Computed values

ωB97X-D3(BJ) run on pre-reaction complex of the gas-phase reaction MoOF4 + Si(OH)(CH3)(OSiH3)2 → Mo(OSi(CH3)(OSiH3)2)(OH)F4, singlet; second reactant: a molecular model of a silanol beside a methyl; surface modeled: a low-k organosilicate finished: H-O internuclear distance for the bond broken in going from reactants to products = 0.96 Å, MBO(H–O) for the bond broken during the reaction = 0.91, Mo-O internuclear distance for the bond formed in going from reactants to products = 2.35 Å, Mo-O Mayer bond order (bond formed by the reaction) = 0.24, H-O internuclear distance for the bond formed in going from reactants to products = 4.47 Å, H-O Mayer bond order (bond formed by the reaction) = 0.00
HSE06 on r2SCAN+rVV10 geometries run on AlN (wurtzite), Mg content 8.33% and Si content 8.33% of cation sites, (0001) film at +3% biaxial strain, one quasi-random Al40Mg4Si4N48 cell (remark: this method missed its lab check) finished: calculated energy band gap (counting any defect levels) = 4.44 eV